According to r2SCAN with HSE06 band edges, Pb on Be's site in wurtzite BeO (P63mc) (remark: spin-orbit coupling matters here, and is left out; an unsure finite-size correction; the host's gap may be too narrow) has a (+2/+1) charge transition level above the VBM of 2.92 eV and a (+2/+1) charge transition level below the CBM of 6.65 eV.
At the HSE06 on r2SCAN geometries level, an O atom (bonded to 2 Ga and 1 Zn; 3.20 Å from the defect) at an O vacancy (charge 0; the missing O was bonded to 4 Zn; nearest metals Zn at 1.6 Å, Zn at 1.8 Å, Zn at 1.8 Å, Zn at 2.9 Å and Zn at 3.1 Å) in amorphous InGaZnO_x (In/Ga/Zn molar ratio 1/3/6) (remark: such values missed their lab check; a learned potential made the glass) shows a ¹⁷O QCC (C_Q) of 6.12 MHz.
At the rev-vdW-DF2//r2SCAN+rVV10 level, the etch step (*Cl)2(*O)2(*OH)Zn → the surface without it + ZnCl2(g) (ZnCl2 leaving; once the site has reacted with 2 HCl) on adsorbate-free wurtzite-type ZnO(10-10) (1.34 nm² cell) (remark: not checked against measurements) shows a reaction energy (products separated) of 2.77 eV.
According to transition-state theory on r2SCAN+rVV10, isolated Pd_ad on pseudomorphic Pd_2ML/W(110) (remark: not checked against measurements; the added element's arrangement is assumed; the prefactor is assumed, and may be tenfold off) has a surface exchange rate per path for the adatom at 25 °C of 0.0013 s⁻¹, a surface exchange rate per path for the adatom at 100 °C of 1.6 s⁻¹, a surface exchange rate per path for the adatom at 250 °C of 5200 s⁻¹ and a surface exchange rate per path for the adatom at 400 °C of 460000 s⁻¹.
According to HSE06, wurtzite GaN with Zn on 37.5% of the cation sites and Mo on 12.5% of the cation sites (stress-free, one quasi-random Ga24Zn18Mo6N48 cell, single domain) (remark: the same calculation in r2SCAN+rVV10 missed its lab check; only r2SCAN+rVV10 found the lowest electronic state) has a piezoelectric coefficient d$_{33}$ of 2.9 pm/V, a piezoelectric coefficient d$_{31}$ of -1.2 pm/V, a piezoelectric coefficient d$_{15}$ of -1.6 pm/V and a substrate-clamped piezoelectric response d33,f along c of 2.11 pm/V.
At the LAK ΔSCF on r2SCAN geometries level, an In atom (with a share of the trapped electrons; neighbours O at 2.12, 2.23, 2.36 and 2.39 Å; nearest metal Zn at 2.63 Å; 1.79 Å from the defect) at an O vacancy with one H 4.1 Å away (charge -1; as H on metal; the missing O was bonded to 2 In and 2 Zn; the metals nearest to the vacant site are Zn at 1.6 Å, In at 1.8 Å, In at 2.5 Å, In at 3.1 Å and Zn at 3.3 Å) in In-Zn-O in the amorphous phase (In:Zn at. ratio 1:1) (remark: not checked against measurements; a learned potential made the glass; metals trap two of the electrons, and in HSE06 such forms are almost never as stable as charge +1; without the cell's charged background, about 0.2 eV higher per unit of positive charge) shows an In 3d BE shift vs. mean In BE of the defect-free film of -0.07 eV.
At the r2SCAN level, interstitial hydrogen near the interface between Si$_3$N$_4$ and Si(001) (0.4 Å into the amorphous Si3N4 from interface 1, bonded to 1 N at charge +1, bonded to 1 Si at charge -1) (remark: one site in one model; its rebonding leaves an atom further out short of a bond; its depth differs with its charge; the same calculation in HSE06 missed its lab check) shows an effective Hubbard correlation energy U of the defect at charge 0 of -1.10 eV.
According to PBEsol, random substitution of tantalum by copper in TaC (tantalum(IV) carbide) (Fm-3m, cubic) (2.9 per 100 lattice sites, or 6% of the Ta sites) has a typical nearest-neighbour Cu–Cu separation of 4.43 angstrom, a typical nearest-neighbor distance from Cu to Ta of 2.91 angstrom, a typical nearest-neighbor distance from Cu to C of 2.10 angstrom, a typical nearest-neighbour Ta–Ta separation of 3.10 angstrom, a typical nearest-neighbor distance from Ta to C of 2.19 angstrom and a typical nearest-neighbour C–C separation of 3.11 angstrom.
According to HSE06 on r2SCAN geometries, an O atom (bonded to 2 Ga and 2 Zn; 3.77 Å from the defect) at an O vacancy (charge +2; the missing O was bonded to 2 Ga and 1 Zn; nearest metals Zn at 1.9 Å, Ga at 1.9 Å, Ga at 3.0 Å, Zn at 3.3 Å and Ga at 3.5 Å) in Ga-Zn-O in the amorphous phase (Ga:Zn at. ratio 2:1) (remark: such values missed their lab check; a learned potential made the glass) has a ¹⁷O QCC (C_Q) of -2.45 MHz.
At the r2SCAN level, a pair made of a P-on-Si substitution and antisite Si on the Hf sublattice in HfSiO$_4$ (hafnium(IV) silicate) (I4$_1$/amd, tetragonal) (charge -1, C1 symmetry, local vibrational mode: the only one, mainly a stretch of O-P) (remark: its lab check passed, but had no case like this; may lie within the host's longitudinal optical band) shows a ¹⁶O → ¹⁸O isotope shift of the harmonic frequency for an O atom 1.50 Å from the defect P atom of -22.4 cm⁻¹.
At the HSE06 level, O on N's site next to Sc on Al's site in wurtzite AlN (P63mc) (in its lowest form at each charge) (remark: not checked against measurements) shows a (+1/0) charge transition level above the VBM of 4.80 eV, a shift per unit pressure of the (+1/0) defect level measured from the valence band edge, E$_T$ − E$_V$ of 13 meV/GPa and a pressure coefficient of the (+1/0) transition level relative to the conduction band, as depth below the CBM of 31 meV/GPa.
According to r2SCAN, a pair made of a B-on-Ga substitution and a Li-on-Ga substitution in wurtzite gallium mononitride (charge -1, C1 symmetry, local vibrational mode: the 4th highest of 9, in a phonon gap) (remark: its lab check passed, but had no case like this) has a ¹¹B→¹⁰B isotope shift of the harmonic frequency for the defect's B atom of 2.7 cm⁻¹.
According to CCSD(T)//ωB97X-D3(BJ), the gas-phase reaction e + TaF$_5$(NH$_3$) → TaF$_4$(NH$_3$) + F⁺ + 2e (remark: not checked against measurements) has a thermochemical threshold at 0 K of 23.69 eV.
At the transition-state theory on RPBE//r2SCAN+rVV10 level, the etch step (*O)3Si(SH) + HF(g) + H2O(g) → (*O)3SiF + H2O(g) + H2S(g) (HF replacing SH, with H2O as the proton's relay) on α-cristobalite SiO$_2$(101) at a single-silanol coverage of 4.9 groups/nm² (1.63 nm² cell) (remark: r2SCAN+rVV10 missed its lab check on barriers) shows a common logarithm of the rate coefficient in s⁻¹ for crossing the barrier from the adsorbed state at 25 °C of -11.6, a common logarithm of the rate coefficient in s⁻¹ for crossing the barrier from the adsorbed state at 250 °C of -1.6 and a common logarithm of the rate coefficient in s⁻¹ for crossing the barrier from the adsorbed state at 600 °C of 3.7.
At the RPBE//rev-vdW-DF2 level, AlCl3 adsorbed on Al-terminated θ-CuAl2(001) precovered with 1.1 iPr-amd per nm² (1.83 nm² cell, iPr-amd: N,N'-diisopropylacetamidinate) (remark: the same calculation in rev-vdW-DF2 missed its lab check on clean surfaces) shows an adsorption energy E$_{ads}$ (negative = bound) of -0.86 eV.
According to r2SCAN on r2SCAN+rVV10 geometries, a C atom (in a molecule with no bond to the surface; bonded to 3 H and N; one of 6 alike) of intact adsorbed SiH(NMe2)3 on NH$_2$- and NH-covered beta-phase Si$_3$N$_4$(0001) (6.0 and 6.0 per nm², respectively) (coverage 0.67 per nm²) has a ground-state QTAIM charge of C of 0.44 e, a final-state partial charge on C from Bader analysis, including the charge of the core hole of -0.77 e, a core-hole-induced increase in the adsorbate's Bader electron count (overestimates CT) of 0.07 and a max–min spread in initial-state C 1s chemical shifts among like atoms of 0.26 eV.